formula & space group & functional & remark & result \\
\hline
InYAgNaI6 & R3, rhombohedral & HSE06 hybrid DFT & - & hole mass (harmonic mean over directions) 1.692 m_e; energy of mixing from Na2YInI6 and Ag2YInI6 in the R3 structure 0.080 meV/atom \\
AuBaH3 & R3m, rhombohedral & DFT (PBEsol) & - & hole mass (harmonic mean over directions) 1.249 m_e; shear modulus (Hill average) 14.51 GPa; Young's modulus (Hill average) 37.58 GPa; elastic constant C11 66.63 GPa; elastic constant C12 27.75 GPa \\
B2NP & Pmn21, orthorhombic & optPBE-vdW & - & hole mass (harmonic mean over directions) 0.382 m_e \\
LaLiSe2 & P-3m1, trigonal & DFT (PBEsol) & - & hole mass (harmonic mean over directions) 0.573 m_e; shear modulus (Hill average) 17.06 GPa; Young's modulus (Hill average) 44.00 GPa; elastic constant C11 78.65 GPa; elastic constant C12 26.94 GPa \\
Ga2GeTe & I-42d & r2SCAN+D3(BJ) & - & hole mass (harmonic mean over directions) 0.109 m_e \\
Ca2KCsP2 & P4mm, tetragonal & DFT (PBEsol) & - & hole mass (harmonic mean over directions) 0.696 m_e; shear modulus (Hill average) 9.20 GPa; Young's modulus (Hill average) 24.59 GPa; elastic constant C11 51.23 GPa; elastic constant C12 6.69 GPa \\
YCdRbCl6 & P312, trigonal & LAK & doubtful & hole mass (harmonic mean over directions) 6.598 m_e \\
ScBiO4 & P2/c & r2SCAN meta-GGA & doubtful & hole mass (harmonic mean over directions) 2.276 m_e \\
Hg2Zn2MgTe5 & Imm2, orthorhombic & r2SCAN meta-GGA & - & hole mass (harmonic mean over directions) 0.198 m_e \\
NbTl2CsSe4 & I-42m, tetragonal & vdW-DF-cx & - & hole mass (harmonic mean over directions) 0.571 m_e \\
Mg2CdZnS4 & I-42m & PBEsol+D3(BJ)+U & - & hole mass (harmonic mean over directions) 0.495 m_e \\
MgCdSnS3 & P3m1 & r2SCAN meta-GGA & - & hole mass (harmonic mean over directions) 0.570 m_e \\
Ag2CdI4 & P-42m & TM & - & hole mass (harmonic mean over directions) 0.610 m_e \\
Na2Rb2SeTe & P4mm, tetragonal & DFT (PBEsol) & doubtful & hole mass (harmonic mean over directions) 1.024 m_e \\
YAlO3 & P21/m, monoclinic & r2SCAN+D3(BJ) & doubtful & hole mass (harmonic mean over directions) 1.321 m_e \\
K2TeO4 & I4/mmm, tetragonal & DFT (PBEsol) & - & hole mass (harmonic mean over directions) 2.101 m_e; shear modulus (Hill average) 41.67 GPa; Young's modulus (Hill average) 104.7 GPa; elastic constant C11 210.5 GPa; elastic constant C12 22.12 GPa \\